Calculated properties

Task: estimate the HSE result for the point defect I_S in 2H-molybdenum(IV) sulfide (P6_3/mmc).
Answer: nearest-neighbour I–Mo distance, charge state 0 2.73 angstrom, off-centre displacement of the I atom at charge 0 0.41 angstrom, nearest-neighbour I–Mo distance, charge state -1 2.82 angstrom and off-centre displacement of the I atom at charge -1 0.44 angstrom